First-principles data

[r²SCAN] Ba2 H3 I1 (P-3m1), (11-20) slab, d_slab = 6.7 Å: E_vac − E_VBM = 4.0 eV
[GGA-PBEsol] Nb1 Pd2 (I4/mmm), (100) slab, d_slab = 8.4 Å: E_vac − EF = 4.5 eV
[HSE] C1 Cr1 N1 W1 (P3m1), P_N, 1 in every 9 substituted: N(E) within ~0.4 eV of EF = 0.346 states/eV per atom
[GGA-PBEsol] Co1 Th1, slab model of the (001) surface, t ≈ 8 Å, outermost Co atoms replaced with Pt: E_vac − EF = 3.6 eV
[GGA-PBEsol] In6P4AsSb (C2), neutral P vacancy (site 1 of 4), 36-atom cell, from the pure elements: defect formation energy = 2.3 eV
[HSE] Ni1 V1 (P4/nmm), v_Ni^×, cell size N_atoms = 32: N(E) within ~0.4 eV of EF = 0.589 states/eV per atom
[r²SCAN] Al1 Ge1 Pt4 Sc2 (Amm2), Ni_Pt (next to 1 Al, 2 Ge, 4 Pt and 4 Sc), 1 in every 12 substituted: N(E) within ~0.4 eV of EF = 0.310 states/eV per atom
[GGA-PBEsol] Ag9 Al2 Sn1 (P4/mmm), Ga_Al, 1 in every 4 substituted: lattice parameter a = 4.093 Å, lattice constant c = 12.11 Å, ⟨d⟩ from the doped site to its 12 NNs = 2.858 Å, relative change in mean atomic volume = 0.188 %